Calculated properties

* Ba4MgZnAs4 (space group I222), -2.25% biaxial strain in the (001) plane, other dimensions held: PBE+D4 calculated smallest direct gap 0.666 eV